Computed values

Cu2ZrTe3 (C2/m) by r2SCAN meta-GGA => shear modulus G 24 GPa, elastic modulus (E) 61 GPa
Mg4Rh7P6 (Im-3m) by r2SCAN+rVV10 => shear modulus G 86 GPa, elastic modulus (E) 221 GPa
Gd2W4O15 (P2_1/c) by r2SCAN+U+rVV10 => shear modulus G 29 GPa, elastic modulus (E) 72 GPa
CuZn2GaS4 (I-42m) by r2SCAN+rVV10 => shear modulus G 37 GPa, elastic modulus (E) 97 GPa
Nd3InS6 (Pnnm) by r2SCAN+rVV10 => shear modulus G 41 GPa, elastic modulus (E) 105 GPa
Lu2SiI2 (R-3m) by r2SCAN meta-GGA => shear modulus G 13 GPa, elastic modulus (E) 32 GPa
SrCaP2 (P-62m) by r2SCAN meta-GGA => shear modulus G 33 GPa, elastic modulus (E) 82 GPa
Hf8N5 (P-4m2) by r2SCAN meta-GGA => shear modulus G 92 GPa, elastic modulus (E) 242 GPa